Compound  System  Method  Remark  Result
Co(CH₂CHCH₂)(CO)₃(ad) → Co(CH₂CHCH)(CO)₃(ad) + H(ad) on Co/Si-terminated CoSi(100) precovered with 5.1 × 10¹⁴ I atoms/cm²  1.56 nm² surface supercell  rev-vdW-DF2  this method missed its lab check on clean surfaces' barriers  transition-state energy relative to the adsorbed reactant 1.72 eV; transition-state energy relative to the gas-phase reactant 1.34 eV
reaction of Ti(CH₃O)Cl₃ with CH₃OH to form Ti(CH₃O)₂Cl₂ and HCl in the gas phase  -  ωB97X-D3(BJ)  -  length of the newly formed Ti–O bond in the first product 1.74 angstrom; MBO of the newly formed Ti–O bond in product 1 1.09; Hirshfeld atomic charge of titanium in product 1 0.55 e; distance between the newly bonded H and Cl atoms in the second product 1.28 angstrom; H-Cl Mayer BO (bond formed, product 2) 0.99
α-quartz SiO₂(0001) with a geminal silanol surface concentration of 9.7 × 10¹⁴ cm⁻²  Al atom (in C2H6Al; bonded to 2 C, and to 2 O of the surface) of the adsorbed product of the step O-H* + AlMe3 → O-AlMe2* + CH4, at a coverage of 0.70/nm²  r²SCAN+rVV10  the product may have lower forms  shortest Al–C bond length 1.95 angstrom; largest bonded Al–C distance 1.96 angstrom; minimum Al–O bond distance to the substrate 1.77 angstrom; longest Al–O bond length to the surface 1.93 angstrom; height along the surface normal, measured from the adsorbate-free slab's topmost heavy atom 1.0 angstrom
vitreous GeS₂  reaction S-S + CH3OH → S-OCH3 + H-S of one molecule with one S-S bond, bond length 2.05 Å at one typical site, S under attack bonded to 1 S and 1 Ge, leaving S to 1 S and 1 Ge, inclined 101° to the bond  r²SCAN+rVV10  this method missed its lab check on reaction energies; a learned potential made the glass  ΔG_rxn (25 °C, each gas at 1 bar) 1.19 eV; ΔG_rxn (400 °C, each gas at 1 bar) 1.81 eV; ΔG_rxn (900 °C, each gas at 1 bar) 2.58 eV
amorphous InGaZnO4 of low density (5.24 g/cm³)  O atom (neighbours Ga at 1.96 Å (which has 5 O), In at 2.08 Å (5 O), In at 2.14 Å (4 O); 3.33 Å from the defect) at an O vacancy holding one H (charge 0; as H on metal; the missing O was bonded to 2 In and 1 Ga; nearest metals Ga at 2.0 Å, In at 2.3 Å, In at 2.9 Å, Ga at 3.0 Å and In at 3.5 Å)  HSE06 on r²SCAN geometries  not checked against measurements; a learned potential made the glass; it may ionize in a larger cell; this form is never the stable one in HSE06  one-third of the trace of the ¹⁷O hyperfine tensor -54.2 MHz; oxygen-17 principal hyperfine parameter A of smallest magnitude -41.6 MHz; ¹⁷O hyperfine principal value (intermediate in magnitude) -42.1 MHz; principal value of A(¹⁷O) with the largest magnitude -78.9 MHz
bare α-Al2O3(0001)  Co atom (in C11H10Co2O5; bonded to 5 C and Co, and to Al of the surface) of the adsorbed product of the step CCTBA → CO* + C11H10Co2O5* (CCTBA dissociates at its Co-C bond), coverage 0.73 per nm²  r²SCAN+rVV10  the product may have lower forms  shortest Co–C bond length 1.75 angstrom; largest bonded Co–C distance 2.06 angstrom; Co-Co bond distance 2.52 angstrom; d(Co–Al_surf) 2.65 angstrom; height along the surface normal, measured from the adsorbate-free slab's topmost heavy atom 3.0 angstrom
aqueous H₃PO₄ cleaving the Si-O bond of Si(C(CH₃)₃)(OH)₂-OSiH₃ (low-k film or silane monolayer, cluster model)  3 additional explicit water molecules, 1 M etchant, associative mechanism  PBE0-D3(BJ)/SMD//B3LYP-D4  this method missed its lab check; the change with temperature is unreliable  base-10 logarithm of the per-bond Eyring rate in s⁻¹ at 80 °C and an etchant concentration of 1 mol L⁻¹ -3.4; base-10 logarithm of the per-bond Eyring rate in s⁻¹ at 160 °C and an etchant concentration of 1 mol L⁻¹ -2.5
an extra S atom in amorphous Ti35Si22N43  in one cell, at the highest saddle of the easiest endless path, with nearby atoms Ti 2.29, Ti 2.30, Si 2.39, Ti 2.46, Si 2.59 Å away, without zero-point energy  PBEsol on rescaled r²SCAN geometries  not checked against measurements; a site's energy may be too low, if the glass itself settled; for H in metallic glasses such barriers are mostly above the measured ones; a learned potential made the glass  activation barrier for diffusion 3.75 eV
CH₃OH* → CH₂OH* + H* on Rh(111) precovered with 11.9 F/nm²  1.01 nm² surface supercell  harmonic transition-state theory on r²SCAN+rVV10//rev-vdW-DF2  the same calculation in rev-vdW-DF2 missed its lab check on clean surfaces' barriers; the barrier may be too high, as the path starts above the reactants' lowest state; any barrier to entering the layer is left out; only an estimate, as no saddle converged; the slab's lower magnetic state isn't used  log10 of the reactive sticking coefficient at 300 °C, neglecting site blocking by the layer -2.6
gaseous YH(tBu)2⁺  doublet, rearranged, cation of: bis(tert-butyl)hydridoyttrium  ωB97X-D3(BJ)  -  ZPVE 6.643 eV
(111) face of silicon whose topmost atoms each carry a single hydrogen atom  O atom (in ClOS; bonded to S, and to Si of the surface) of reacted SOCl2 (split into ClOS (on Si) and Cl (on Si)), at a coverage of 0.87/nm²  HSE06 ΔSCF on r²SCAN+rVV10 geometries  not checked against measurements; other products may be lower  O 1s XPS chemical shift referenced to the O atom bonded to S in the free SOCl₂ molecule -2.38 eV
amorphous In-Ga-Zn oxide (In:Ga:Zn = 3:1:1)  O atom (bonded to 2 In and 2 Zn at 1.98 to 2.18 Å), defect-free, quenched sample 8  HSE06 on r²SCAN geometries  such values missed their lab check; a learned potential made the glass  C_Q (e²qQ/h) of ¹⁷O 1.99 MHz